{"formula": "RuF5 + N2H4 → Ru(NH2NH)F4 + HF (gas-phase protonolysis)", "xc": "transition-state theory with Eckart tunneling on PBE0-D3(BJ)//ωB97X-D3(BJ)", "remark": "the same calculation in ωB97M-V missed its lab check on rates; in ωB97M-V at 300 °C it's limited by collisions, so only an upper bound; needs a change of spin, so may be far slower; overstated, as the saddle lies below the reactants", "log10 of the rate constant in cm³ molecule⁻¹ s⁻¹ (100 °C, quartet path, high-pressure limit)": -9.4, "log10 of the rate constant in cm³ molecule⁻¹ s⁻¹ (200 °C, quartet path, high-pressure limit)": -9.3, "log10 of the rate constant in cm³ molecule⁻¹ s⁻¹ (300 °C, quartet path, high-pressure limit)": -9.3, "log10 of the rate constant in cm³ molecule⁻¹ s⁻¹ (400 °C, quartet path, high-pressure limit)": -9.2}
{"formula": "homogeneous gas reaction in which Si(OCH3)4 and SiH2Cl2 swap ligands to yield SiCl(OCH3)3 and SiH2ClOCH3", "xc": "transition-state theory with Eckart tunneling on r2SCAN-D4//ωB97X-D3(BJ)", "remark": "not checked against measurements; part of the path wasn't followed, so the barrier may be higher", "log10 of the rate constant in cm³ molecule⁻¹ s⁻¹ (100 °C, high-pressure limit)": -28.9, "log10 of the rate constant in cm³ molecule⁻¹ s⁻¹ (200 °C, high-pressure limit)": -26.1, "log10 of the rate constant in cm³ molecule⁻¹ s⁻¹ (300 °C, high-pressure limit)": -24.2, "log10 of the rate constant in cm³ molecule⁻¹ s⁻¹ (400 °C, high-pressure limit)": -22.9}
{"formula": "the gas-phase reaction MoCl5 + HOSiH2OSiH2OH → Mo(OSiH2OSiH2OH)Cl4 + HCl", "case": "second reactant: a molecular model of a pair of neighbouring silanols; surface modeled: silica", "xc": "transition-state theory with Eckart tunneling on r2SCAN-D4//ωB97X-D3(BJ)", "remark": "not checked against measurements; a proton relay through the neighboring OH wasn't searched, and can be far lower", "log10 of the rate constant in cm³ molecule⁻¹ s⁻¹ (100 °C, high-pressure limit)": -14.9, "log10 of the rate constant in cm³ molecule⁻¹ s⁻¹ (200 °C, high-pressure limit)": -15.2, "log10 of the rate constant in cm³ molecule⁻¹ s⁻¹ (300 °C, high-pressure limit)": -15.4, "log10 of the rate constant in cm³ molecule⁻¹ s⁻¹ (400 °C, high-pressure limit)": -15.5}
{"formula": "the gas-phase reaction HfCp2Cl2 + Si(OH)2(OSiH3)2 → Hf(OSi(OH)(OSiH3)2)Cp2Cl + HCl", "case": "second reactant: a molecular model of a geminal silanol; surface modeled: silica", "xc": "transition-state theory with Eckart tunneling on ωB97M-V//ωB97X-D3(BJ)", "remark": "not checked against measurements; overstated, as the saddle lies below the reactants", "log10 of the rate constant in cm³ molecule⁻¹ s⁻¹ (100 °C, high-pressure limit)": -16.6, "log10 of the rate constant in cm³ molecule⁻¹ s⁻¹ (200 °C, high-pressure limit)": -17.0, "log10 of the rate constant in cm³ molecule⁻¹ s⁻¹ (300 °C, high-pressure limit)": -17.1, "log10 of the rate constant in cm³ molecule⁻¹ s⁻¹ (400 °C, high-pressure limit)": -17.3}